Computed values

## Y2CdF8 (space group C2/m)
r2SCAN + spin-orbit coupling results
spin-orbit-induced spin splitting in the valence band: 0.00 meV
VB spin-splitting coefficient α: 0.00 eV Å
spin-orbit-induced spin splitting in the conduction band: 0.00 meV
spin-splitting coefficient α_CB: 0.00 eV Å

## Ba4TiN4 (space group P-1)
r2SCAN + spin-orbit coupling results
spin-orbit-induced spin splitting in the valence band: 0.00 meV
VB spin-splitting coefficient α: 0.00 eV Å
spin-orbit-induced spin splitting in the conduction band: 0.00 meV
spin-splitting coefficient α_CB: 0.00 eV Å

## Rb2LaScSe4 (space group P2/m)
r2SCAN + spin-orbit coupling results
spin-orbit-induced spin splitting in the valence band: 0.00 meV
VB spin-splitting coefficient α: 0.00 eV Å
spin-orbit-induced spin splitting in the conduction band: 0.00 meV
spin-splitting coefficient α_CB: 0.00 eV Å

## C9H9NO3S (space group P-1)
r2SCAN + spin-orbit coupling results
spin-orbit-induced spin splitting in the valence band: 0.00 meV
VB spin-splitting coefficient α: 0.00 eV Å
spin-orbit-induced spin splitting in the conduction band: 0.00 meV
spin-splitting coefficient α_CB: 0.00 eV Å